Q: What does PBEsol+D3(BJ) give for BaSiTe$_3$ in P$\bar{1}$?
A: The hole mass (harmonic mean over directions) is 0.943 m_e.

Task: estimate the GGA-PBEsol result for CrRh$_5$ in Cmmm.
Answer: density of states within about 0.2 eV of the Fermi level 0.975 states/eV per atom, spin polarisation near the Fermi level 21.99 %, shear modulus (Hill average) 173.8 GPa, Young's modulus (Hill average) 432.5 GPa, largest spin moment on one atom 1.270 μB and Poisson's ratio (Hill average) 0.244

Task: estimate the r2SCAN+rVV10 result for the La$_4$PdAg$_3$ (110) surface in P4/mmm (thickness t = 10.6 Å).
Answer: work function 2.89 eV

Q: What does HSE06 give for MgHfAs2 in R3m?
A: The theoretical band gap is 0.00 eV.

Task: estimate the GGA-PBEsol result for RbNaCuAs in Ama2 (remark: doubtful).
Answer: mean electronic relative permittivity 8.249 and long-wavelength refractive index (mean over directions) 2.872

Task: estimate the TASK result for the (010) surface of Hg2SeTe in Pmn21 (9.0 Å film).
Answer: theoretical band gap 1.08 eV

Q: What does HSE06 give for Ag$_\text{Au}^{0}$ (next to 8 Ag and 4 Au) in Au$_3$Ag$_2$ in P4/m (supercell size: 30 atoms)?
A: The density of states within about 0.4 eV of the Fermi level is 0.221 states/eV per atom.

Q: What does AM05 give for V$_\text{Sn}^{0}$ (4-fold site) in Sr$_2$Ir$_4$ZnSn$_3$ in P$\bar{4}$m2 (supercell size: 30 atoms)?
A: The density of states within about 0.4 eV of the Fermi level is 0.527 states/eV per atom.